Calculated properties

Q: What does TASK give for LiHgSeH in R-3m?
A: The electron effective mass is 0.21 m_e.

Task: estimate the r2SCAN result for Ir3Cu7 in Cm.
Answer: density of states within about 0.2 eV of the Fermi level 0.645 states/eV per atom

Q: What does LDA (VWN) give for delta-MoN in P63mc (at 15 GPa)?
A: The calculated band gap is 0.00 eV.
As measured, MoN (hexagonal, ordered, P63mc) at ambient pressure has a band gap of 0 eV (a metal, no gap).

Q: What does PBEsol give for rock-salt SnTe in Fm-3m (+1.5% [111] uniaxial strain, lateral dimensions fixed)?
A: The energy relative to the unstrained cell is 1.251 meV/atom and the uniaxial stress, positive in tension is 1.006 GPa.

Task: estimate the r2SCAN result for Pb3SnTi2O9 in Pm.
Answer: density 8.307 g/cm³, mean distance to the nearest neighbour 2.035 Å, lattice constant a 5.738 Å, lattice constant b 3.974 Å, lattice constant c 8.941 Å and β of the conventional cell 106.1 °

Q: What does rev-vdW-DF2 give for TiReS4 in P-3m1 (at 4 GPa)?
A: The density of states within about 0.4 eV of the Fermi level is 0.634 states/eV per atom, the spin polarisation near the Fermi level is 7.97 % and the largest spin moment on one atom is 0.380 μB.

Q: What does HSE06 give for Al3Ga4N4P3 in Imm2 (+4.5% uniaxial strain along [010])?
A: The calculated smallest direct gap is 0.781 eV.

Task: estimate the HSE06 result for In2Al3AsBi4 in R3m (on the lattice of In2Al3AsSb4).
Answer: calculated band gap 0.00 eV

Task: estimate the HSE06 result for W2SO5 in P4mm (strained +1.2% in shear between [001] and [110]).
Answer: calculated smallest direct gap 1.806 eV, energy relative to the unstrained cell 0.063 meV/atom and shear stress 0.075 GPa

Q: What does PBEsol give for FePt2Ni in Pmmm?
A: The volume is 13.1 Å³/atom.

Q: What does SG4 give for RuCo2Si4 in R-3m?
A: The density of states within about 0.2 eV of the Fermi level is 0.495 states/eV per atom.

Task: estimate the rVV10 result for C4F6 in R-3m (at 1.5 GPa).
Answer: calculated smallest direct gap 5.742 eV